{"formula": "NaGaTe2", "sg": "I4/mcm, #140", "xc": "r2SCAN, harmonic", "lowest zone-center optical phonon frequency from r2SCAN (imaginary modes shown as negative) [cm-1]": 55, "r2SCAN wavenumber of the highest optical mode at Γ excluding the non-analytical term [cm-1]": 230, "ω_min at cell-doubling q-points (r2SCAN, negative if imaginary) [cm-1]": 27, "r2SCAN imaginary soft-mode frequency (most negative value, 0 if none) [cm-1]": 0, "highest r2SCAN phonon frequency [cm-1]": 238, "mean vibrational frequency from the r²SCAN functional [cm-1]": 109}